Simulation summary

When Pd₂PtY₃Mg₃ (P6̄2m, hexagonal) is calculated with MS-PBEl (remark: doubtful: it includes the strain energy of another functional's geometry), the heat of formation is -0.80 eV/atom.
When a V_{O}⁰ center in BiCu₇O₁₂ (Im3̄, cubic) (40-atom supercell) is calculated with PBEsol, the DOS near EF (about ±0.4 eV) is 0.516 states/eV per atom.
When Tl5Cl3Br2 (C2/m) is calculated with PET-OMat-S (machine-learned potential), the GH is 5.56 GPa, the E_VRH is 14.74 GPa, the Poisson's ratio (Voigt–Reuss–Hill average) is 0.325, the aggregate compressional wave velocity VP is 1.917 km s⁻¹, the polycrystalline transverse sound velocity is 0.977 km s⁻¹ and the elastic-constant Debye temperature TD is 98.08 K.
We ran PBEsol on InPtSr (P6̄2m, hexagonal) (remark: without LO-TO splitting) and found that its maximum zone-center phonon frequency (no LO-TO splitting) is 153 cm⁻¹.
When a W_{As} center in Ge₂As₂Te₅ (P3̄m1, trigonal) (substitution level 1/8) is calculated with LDA (remark: doubtful: the moment doesn't fit the electron count, so bands are partly filled on this k-mesh), the total magnetization of the cell is 2.637 Bohr magnetons and the maximum spin magnetic moment on a single atom is 1.287 Bohr magnetons.
We ran PET-OMAD-S (machine-learned potential) on the (100) surface of WRh2Cu (I4/mmm) (5.8 Å film) and found that its surface energy γ is 2.71 J/m^2.
We ran PBEsol on Ru₄NbHf₅ (P4/mmm, tetragonal) (remark: without LO-TO splitting) and found that its maximum zone-center phonon frequency (no LO-TO splitting) is 216 cm⁻¹.
We ran BLYP on the (101) Co₂CsS₂ surface (I4/mmm, tetragonal) (3.6 Å thin film) and found that its DOS near EF (about ±0.2 eV) is 0.756 states/eV per atom, its near-EF spin polarization is -45.20 % and its maximum spin magnetic moment on a single atom is 1.117 Bohr magnetons.
When a neutral Pd interstitial in Sr2PdIn2Sn4 (I4/mmm) (36-atom cell) is calculated with r2SCAN+rVV10, the DOS near EF (about ±0.4 eV) is 0.444 states/eV per atom.
When N substituting for B in Ta2Co6B (Fm-3m) (1 in 4) is calculated with HISS, the total magnetization of the cell is 14.09 Bohr magnetons and the maximum spin magnetic moment on a single atom is 1.149 Bohr magnetons.
When In₃Y₁₀Te₃ (P6̄2m, hexagonal) is calculated with r2SCAN+SOC, the DOS near EF (about ±0.4 eV) is 0.702 states/eV per atom.
When TaV4Mo5 (P4/mmm) is calculated with HSE06 (remark: doubtful: it includes the strain energy of another functional's geometry), the heat of formation is -0.14 eV/atom.
We ran HSE06 on In substituting for Ga in Nb6PdGa (Pm-3) (1 in 4) and found that its DOS near EF (about ±0.4 eV) is 0.949 states/eV per atom.
We ran r2SCAN on AuZr (P4/nmm, tetragonal) and found that its V/N is 19.9 Å³ per atom.
When a neutral S-on-Sn antisite in Pb3SnSSe3 (Amm2) (32-atom cell) is calculated with optB86b-vdW, the calculated largest gap near EF is 0.219 eV and the calculated electronic gap between occupied and empty levels is 0.219 eV.
When a Mg_{Ta} center in trirutile VTa₂O₆ (substitution level 1/8) is calculated with r2SCAN (remark: not the ground state), the total magnetization of the cell is 9 Bohr magnetons and the maximum spin magnetic moment on a single atom is 1.924 Bohr magnetons.
We ran HSE06 on BaAs₃ (C2/m, monoclinic) and found that its compression modulus is 38 GPa.
When the (001) pyrite-type zinc peroxide surface (4.9 Å thin film) is calculated with PBEsol, the EA is 3.47 eV.
We ran PBEsol on the (11-20) surface of Zr2GaC (R3m) (8.2 Å film) and found that its calculated energy band gap is 0.00 eV.
We ran r2SCAN on a neutral N vacancy in Hf3SnN2 (P63/mmc) (36-atom cell, from the pure elements) (remark: doubtful) and found that its defect formation enthalpy ΔHf is 3.60 eV.
We ran PBEsol on Ag₂Pt₃ (I4/mmm, tetragonal) and found that its softest optical mode frequency at q = 0 (negative if unstable) is 60.70 cm⁻¹.
When the (112̄0) VTi₃C₂Sb₂ surface (P3m1, trigonal) (8.0 Å thin film) is calculated with PBEsol, the calculated energy band gap is 0.00 eV.
We ran HISS on the (100) surface of Ir3Rh (I4/mmm) (7.6 Å film) (remark: doubtful: it includes the strain energy of another functional's geometry) and found that its surface energy γ is 3.59 J/m^2.
We ran r2SCAN+D3(BJ)+SOC on the (110) NaFr₂AsBr₆ surface (Fm3̄m, cubic) (11.7 Å thin film) (remark: doubtful: it includes the strain energy of another functional's geometry) and found that its surface energy γ is 0.24 J/m^2.
When NbZr₃HfN₅ (I4mm, tetragonal) is calculated with LDA (remark: doubtful), the DOS near EF (about ±0.2 eV) is 0.345 states/eV per atom.
When the (11-20) surface of BaAgF6 (R-3m) (7.5 Å film) is calculated with r2SCAN, the avg. NN distance rNN is 2.078 angstrom, the slab thickness between the outermost nuclei is 6.499 angstrom and the shortest nearest-neighbor distance is 1.917 angstrom.
When the (110) surface of IrNi3CuAl5 (P4mm) (4.1 Å film) is calculated with PBEsol, the surface energy γ is 1.81 J/m^2.
We ran DD-r2SCANH on Mn3B2O6 (Pnnm) (remark: not the ground state) and found that its calculated largest gap near EF is 4.538 eV, its calculated electronic gap between occupied and empty levels is 4.538 eV and its maximum spin magnetic moment on a single atom is 4.486 Bohr magnetons.
When Fe2Co3PtNi2 (Cmmm) is calculated with r2SCAN, the calculated energy band gap is 0.00 eV.
We ran r2SCAN+SOC on the (010) SnPb₃S₄ surface (C2/m, monoclinic) (4.1 Å thin film) and found that its EA is 3.38 eV.
We ran r2SCAN+D3(BJ)-ATM on the (11-20) surface of Sr2YSbO6 (R-3) (8.8 Å film) and found that its calculated energy band gap is 2.88 eV.
We ran PET-OMat-S+D3(BJ) (machine-learned potential) on a B_{Sn} center in chalcopyrite-type zinc tin phosphide (substitution level 1/10) and found that its energy of substitution is 0.73 eV.